Calculations on a (1 0 -1)-oriented surface of monoclinic SnBa2Te2Se2 (P2_1/m) (top layer Ba, then Te) with r2SCAN+rVV10 yield a tensile surface stress averaged over directions of 0.1 N/m.